First-principles data

At the DFT-r2SCAN level, monoclinic Ag<sub>2</sub>KCs<sub>3</sub>As<sub>2</sub> (No. 6) shows an average distance between Cs and its 15 nearest neighbours of 3.967 Å and an average distance between K and its 15 nearest neighbours of 3.976 Å.